DFT results

[WC] MgAlSi in No. 129: bulk modulus = 65 GPa
[PBE+D3(BJ)] BP in No. 166: bulk modulus = 169 GPa [experiment: BP (F-43m): bulk modulus = 173 GPa]
[Stillinger-Weber (force field)] Hg4SeTe2S in P1: bulk modulus = 49 GPa
[DFT-PBEsol] TaNbSe8 in P422: bulk modulus = 53 GPa